First-principles data

Calculations on a Sn atom (bonded to 4 N) of intact adsorbed Sn(NMe2)4 on F-terminated Si(100)-(2×1) (one F per dimer atom) (coverage 0.85 per nm²) with r2SCAN ΔSCF on r2SCAN+rVV10 geometries (remark: not checked against measurements; at best metastable, as a reacted form is lower; less sure, as electrons probably drifted into a level that the hole pulls down) yield a Sn 3d5/2 binding energy shift with respect to the Sn atom bonded to 4 N in Sn(NMe2)4 vapour of 1.36 eV and a final-state (screening) part of the Sn 3d5/2 shift (relative to Sn bonded to 4 N in gaseous Sn(NMe2)4) of -1.15 eV.